Calculated properties

| compound | space group | system | theory | remark | E_surf [J/m2] |
|---|---|---|---|---|---|
| Na4LiI5 | Immm | (100) surface, 6.7 Å film | DFT (r2SCAN) | - | 0.25 |
| (112̄0)-oriented CHf₂Mg surface | R3̄m, rhombohedral | t_film = 6.5 Å | hybrid DFT (HSE06) | doubtful: it includes the strain energy of another functional's geometry | 2.20 |
| Pd4Au3In2 | C2/m | (001) surface, 8.3 Å film | DFT (PBEsol) | - | 1.42 |
| (112̄0)-oriented Cd₃MgS₂Se₂ surface | R3m, rhombohedral | t_film = 10.5 Å | r2SCAN+D3(BJ)-ATM | doubtful: it includes the strain energy of another functional's geometry | 0.52 |